{"compound": "Ge3Te4", "space_group": "R-3m", "system": "at 3 GPa", "method": "r²SCAN+rVV10", "remark": "doubtful", "density of states within about 0.2 eV of the Fermi energy [states/eV per atom]": 0.472}
{"compound": "MgLaCu2Sb2", "space_group": "P-3m1", "method": "MS0", "density of states within about 0.2 eV of the Fermi energy [states/eV per atom]": 0.343}
{"compound": "Sc-Ru-Ga-In compound Sc2Ru4GaIn", "space_group": "P4/mmm", "method": "WC", "density of states within about 0.2 eV of the Fermi energy [states/eV per atom]": 1.190}
{"compound": "Ti-Mo compound TiMo2", "space_group": "Fd-3m", "method": "GGA-PBEsol", "density of states within about 0.2 eV of the Fermi energy [states/eV per atom]": 0.575, "G_Hill [GPa]": 67.34, "E_Hill [GPa]": 182.3, "elastic stiffness coefficient c11 [GPa]": 280.5, "elastic stiffness coefficient c12 [GPa]": 171.6, "elastic stiffness coefficient c44 [GPa]": 77.60}
{"compound": "Ru-Pd compound RuPd8", "space_group": "I4/mmm", "method": "HSE", "density of states within about 0.2 eV of the Fermi energy [states/eV per atom]": 0.531, "DOS spin polarization near EF [%]": -69.69, "maximum spin magnetic moment on a single atom [μB]": 2.857}
{"compound": "Rh2Co3", "space_group": "I4/mmm", "system": "at 2 GPa", "method": "GGA-PBEsol", "density of states within about 0.2 eV of the Fermi energy [states/eV per atom]": 1.330, "DOS spin polarization near EF [%]": -21.16, "maximum spin magnetic moment on a single atom [μB]": 1.644, "magnetocrystalline anisotropy energy (positive for an easy axis) [meV/atom]": -0.080, "MAE density (easy axis if positive) [MJ/m³]": -1.102, "orbital moment m_orb of the most strongly magnetic element [μB]": 0.065}
{"compound": "Ti-W compound TiW7", "space_group": "P4/mmm", "method": "r²SCAN", "density of states within about 0.2 eV of the Fermi energy [states/eV per atom]": 0.362}
{"compound": "hafnium silicide Hf2Si", "space_group": "P-62m", "method": "HSE", "density of states within about 0.2 eV of the Fermi energy [states/eV per atom]": 0.292, "G_Hill [GPa]": 95.12, "E_Hill [GPa]": 234.4, "energy difference ΔE with respect to the I4/mcm phase [meV/atom]": 81.29, "νH": 0.232, "longitudinal wave speed cL in a polycrystal [km/s]": 4.926}
{"compound": "Zr-Hf-Co compound ZrHf4Co", "space_group": "P4/mmm", "system": "constrained to the ZrTi4Co lattice", "method": "r²SCAN+rVV10", "density of states within about 0.2 eV of the Fermi energy [states/eV per atom]": 0.811}
{"compound": "Mo-Ru-Ag-Al compound Mo3Ru3AgAl", "space_group": "Pmm2", "method": "r²SCAN", "density of states within about 0.2 eV of the Fermi energy [states/eV per atom]": 0.906, "G_Hill [GPa]": 65.08, "E_Hill [GPa]": 178.5, "νH": 0.371, "longitudinal wave speed cL in a polycrystal [km/s]": 5.599, "transverse sound velocity vt of the polycrystalline aggregate [km/s]": 2.536}
{"compound": "Ag-Co compound Ag8Co", "space_group": "I4/mmm", "method": "HSE12", "remark": "not the ground state", "density of states within about 0.2 eV of the Fermi energy [states/eV per atom]": 0.226, "DOS spin polarization near EF [%]": -4.71, "maximum spin magnetic moment on a single atom [μB]": 2.062}
{"compound": "Mg-Y-Rh-Sn compound MgYRh2Sn2", "space_group": "P-3m1", "method": "GGA-PBEsol", "density of states within about 0.2 eV of the Fermi energy [states/eV per atom]": 0.470, "G_Hill [GPa]": 44.62, "E_Hill [GPa]": 116.4, "elastic stiffness coefficient c11 [GPa]": 199.3, "elastic stiffness coefficient c12 [GPa]": 84.88, "elastic stiffness coefficient c13 [GPa]": 60.77}